Calculated properties

When arsenic-tellurium-selenium glass (16 at.% As, 36 at.% Te and 48 at.% Se) is calculated with r²SCAN+rVV10 (remark: a learned potential made the glass), the dens. is 4.959 g/cm^3, the E-modulus is 16.9 GPa, the average atomic coordination is 2.23, the average bond distance is 2.555 angstrom and the formation energy per atom is 0.0540 eV per atom.

When cobalt-iron-tantalum-germanium glass (39 at.% Co, 36 at.% Fe, 17 at.% Ta and 8 at.% Ge) is calculated with r2SCAN (remark: a learned potential made the glass), the dens. is 10.39 g/cm^3, the average atomic coordination is 12.4, the average bond distance is 2.628 angstrom and the formation energy per atom is 0.0447 eV per atom.

We ran r²SCAN+rVV10 on Zr₁₈.₅Hf₁₃.₄Al₁.₇O₆₆.₄ glass (remark: a learned potential made the glass) and found that its dens. is 7.035 g/cm^3, its E-modulus is 150 GPa, its ⟨CN_cation⟩ is 6.42, its average bond distance is 2.114 angstrom and its formation energy per atom is -3.67 eV per atom.

When germanium-arsenic-selenium glass (21 at.% Ge, 13 at.% As and 66 at.% Se) is calculated with r²SCAN+rVV10 (remark: a learned potential made the glass), the dens. is 4.166 g/cm^3, the E-modulus is 13.8 GPa, the average atomic coordination is 2.55, the average bond distance is 2.394 angstrom and the formation energy per atom is -0.144 eV per atom.

We ran r²SCAN+rVV10 on amorphous Si80Mg20 oxide (remark: a learned potential made the glass) and found that its dens. is 2.401 g/cm^3, its E-modulus is 69.6 GPa, its ⟨CN_cation⟩ is 4.06, its average bond distance is 1.702 angstrom and its formation energy per atom is -2.96 eV per atom.

We ran r²SCAN+rVV10 on Zn₂₂.₇Si₁₂.₆Ga₆.₇O₅₈ glass (remark: a learned potential made the glass) and found that its dens. is 4.350 g/cm^3, its E-modulus is 85.6 GPa, its ⟨CN_cation⟩ is 4.23, its average bond distance is 1.872 angstrom and its formation energy per atom is -2.17 eV per atom.

We ran r²SCAN+rVV10 on arsenic-antimony-selenium glass (35 at.% As, 31 at.% Sb and 34 at.% Se) (remark: a learned potential made the glass) and found that its dens. is 5.223 g/cm^3, its E-modulus is 23.0 GPa, its average atomic coordination is 2.72, its average bond distance is 2.609 angstrom and its formation energy per atom is -0.0222 eV per atom.

When Si₂₁.₇La₁₄.₁Y₂.₃O₅₀.₂N₁₁.₈ glass is calculated with r²SCAN+rVV10 (remark: a learned potential made the glass), the dens. is 4.422 g/cm^3, the E-modulus is 82.2 GPa, the ⟨CN_cation⟩ is 5.34, the average bond distance is 2.143 angstrom and the formation energy per atom is -2.98 eV per atom.

When Si₃₁.₆Al₇.₉O₃₁.₅N₂₉ glass is calculated with r²SCAN+rVV10 (remark: a learned potential made the glass), the dens. is 2.850 g/cm^3, the E-modulus is 162 GPa, the ⟨CN_cation⟩ is 4.03, the average bond distance is 1.721 angstrom and the formation energy per atom is -1.99 eV per atom.

We ran r²SCAN+rVV10 on La₁₉.₈Zr₁₄.₃Si₂.₆O₆₃.₄ glass (remark: a learned potential made the glass) and found that its dens. is 5.695 g/cm^3, its E-modulus is 98.3 GPa, its ⟨CN_cation⟩ is 6.41, its average bond distance is 2.310 angstrom and its formation energy per atom is -3.67 eV per atom.

We ran r²SCAN+rVV10 on Ga₁₁.₇Zn₁₁.₃Hf₉.₄Si₆.₆O₆₀.₉ glass (remark: a learned potential made the glass) and found that its dens. is 5.926 g/cm^3, its E-modulus is 103 GPa, its ⟨CN_cation⟩ is 4.88, its average bond distance is 1.952 angstrom and its formation energy per atom is -2.56 eV per atom.

When germanium-arsenic-tellurium glass (34 at.% Ge, 8 at.% As and 58 at.% Te) is calculated with r²SCAN+rVV10 (remark: a learned potential made the glass), the dens. is 5.354 g/cm^3, the E-modulus is 21.3 GPa, the average atomic coordination is 2.76, the average bond distance is 2.671 angstrom and the formation energy per atom is 0.0674 eV per atom.

We ran r²SCAN+rVV10 on germanium-arsenic-sulfur glass (34 at.% Ge, 23 at.% As and 43 at.% S) (remark: a learned potential made the glass) and found that its dens. is 3.728 g/cm^3, its E-modulus is 29.5 GPa, its average atomic coordination is 2.89, its average bond distance is 2.351 angstrom and its formation energy per atom is -0.125 eV per atom.

When Ta₁₇.₄Al₁₀.₆Hf₄.₂O₆₇.₈ glass is calculated with r²SCAN+rVV10 (remark: a learned potential made the glass), the dens. is 6.848 g/cm^3, the E-modulus is 119 GPa, the ⟨CN_cation⟩ is 5.49, the average bond distance is 1.942 angstrom and the formation energy per atom is -3.16 eV per atom.

When Si₃₀.₄Mg₆.₇O₅₃.₄N₉.₄ glass is calculated with r²SCAN+rVV10 (remark: a learned potential made the glass), the dens. is 2.513 g/cm^3, the E-modulus is 91.1 GPa, the ⟨CN_cation⟩ is 4.08, the average bond distance is 1.723 angstrom and the formation energy per atom is -2.63 eV per atom.

When arsenic-antimony-selenium-sulfur glass (15 at.% As, 25 at.% Sb, 36 at.% Se and 24 at.% S) is calculated with a learned potential, the dens. is 4.388 g/cm^3 and the number density (ρ_N) is 33.97 atoms/nm³.